Calculated properties

Formula	Space group	Theory	Formation enthalpy [eV per atom]
MoNZr	P4/nmm, #129	MACE-MPA-0 (machine-learned potential)	-1.15